Computed values

Within hybrid DFT (HSE06), Ru5Nb (space group P-62m, No. 189) is found to have an elastic stiffness coefficient c33 of 599.9 GPa, an elastic stiffness coefficient c44 of 172.2 GPa, a νH of 0.273, a polycrystalline longitudinal sound velocity of 6.760 km s⁻¹, a polycrystalline transverse sound velocity of 3.775 km s⁻¹ and an elastic Debye temperature θD of 520.1 K. InSc2Te (space group R3m, No. 160) was studied in DFT-PBEsol, where its elastic stiffness coefficient c33 equals 108.8 GPa, its elastic stiffness coefficient c44 equals 42.12 GPa, its polarization-averaged intraband plasma energy equals 2.770 eV, its intraband plasma frequency ωp (E ∥ ab) equals 2.883 eV, its c-axis Drude plasma frequency equals 2.529 eV and its orientation-averaged ρλ product equals 20.47 10⁻¹⁶ Ω m². Within hybrid DFT (HSE06), ZrTiSi (space group I4/mmm) is found to have an elastic stiffness coefficient c33 of 302.0 GPa, an elastic stiffness coefficient c44 of 99.47 GPa and a νH of 0.331. WNb2C2Si (space group P63/mmc) was studied in DFT-PBEsol, where its elastic stiffness coefficient c33 equals 349.5 GPa, its elastic stiffness coefficient c44 equals 178.4 GPa, its νH equals 0.303, its polycrystalline longitudinal sound velocity equals 6.631 km s⁻¹, its polycrystalline transverse sound velocity equals 3.528 km s⁻¹ and its elastic Debye temperature θD equals 506.1 K. PtCaP (space group P63/mmc, No. 194) was studied in DFT-PBEsol, where its elastic stiffness coefficient c33 equals 107.7 GPa, its elastic stiffness coefficient c44 equals 34.46 GPa, its polarization-averaged intraband plasma energy equals 5.405 eV, its intraband plasma frequency ωp (E ∥ ab) equals 6.473 eV, its c-axis Drude plasma frequency equals 1.958 eV and its orientation-averaged ρλ product equals 13.12 10⁻¹⁶ Ω m². Within DFT-PBEsol, InSiP (space group R3m, No. 160) is found to have an elastic stiffness coefficient c33 of 158.0 GPa, an elastic stiffness coefficient c44 of 32.62 GPa, a νH of 0.269, a Vickers hardness (empirical model) of 5.947 GPa, a polycrystalline longitudinal sound velocity of 5.511 km s⁻¹ and a polycrystalline transverse sound velocity of 3.098 km s⁻¹. AgIr2Mg3 (space group P4/mmm, No. 123) was studied in DFT-PBEsol, where its elastic stiffness coefficient c33 equals 165.7 GPa, its elastic stiffness coefficient c44 equals 73.87 GPa, its polarization-averaged intraband plasma energy equals 5.547 eV, its intraband plasma frequency ωp (E ∥ ab) equals 5.562 eV, its c-axis Drude plasma frequency equals 5.516 eV and its orientation-averaged ρλ product equals 12.87 10⁻¹⁶ Ω m². Within DFT-PBEsol, Al2PtZr6 (space group P-62m, No. 189) is found to have an elastic stiffness coefficient c33 of 172.3 GPa, an elastic stiffness coefficient c44 of 52.26 GPa, a νH of 0.305, a polycrystalline longitudinal sound velocity of 5.051 km s⁻¹, a polycrystalline transverse sound velocity of 2.677 km s⁻¹ and an elastic Debye temperature θD of 326.2 K.